Calculated properties

Formula  Space group  Method  Computed direct band gap with SOC [eV]
RbTl3Cl4  Cmmm  r²SCAN+rVV10  2.58
BaBi2S4  Cc, No. 9  r²SCAN+rVV10  1.68
Pt3TeO8  P63mc  r2SCAN  0.63
BCl2CsF4Pb  P-4m2, No. 115  r2SCAN  3.01
CuLiSe3Th  Cmcm, No. 63  r2SCAN  1.67
Ba2Sn  Pnma  r2SCAN  0.25
CdMo3O12Th  P6_3/m, No. 176  r2SCAN  4.18
SbSe3Y  R-3, No. 148  r²SCAN+rVV10  1.32
B2O6ScTl3  P-3m1, No. 164  r2SCAN  2.68
H6TeO6  P21/c  r²SCAN+rVV10  4.19
Ca4O9Ta2  Pbcn, No. 60  r2SCAN  5.05
BaAcGaS4  P21/m  r²SCAN+rVV10  2.38
PoRb2S2Ti  Cmcm, No. 63  r²SCAN+rVV10  0.71
SSeSn3Te  P2_1/m, No. 11  r²SCAN+rVV10  0.79
Br7CsK2Sn2  Imm2, No. 44  r²SCAN+rVV10  1.83
CaPaO2N  I4/mcm  r2SCAN  1.96
BaTaSbO6  P-31c  r2SCAN  3.53
Cs3S4Sb  Pnma, No. 62  r²SCAN+rVV10  2.69
Cl6HgTl4  P4/mnc, No. 128  r²SCAN+rVV10  2.62
B5LiO10Pb2  P2_1/m, No. 11  r2SCAN  3.89
CdTh(PO4)2  P-1  r2SCAN  4.93
Tl2InGaBr6  R-3  r²SCAN+rVV10  1.98
Sb(SeH)Se  Pnma  r²SCAN+rVV10  1.64
CsCuHfSe2Te  P2_1/m, No. 11  r²SCAN+rVV10  0.63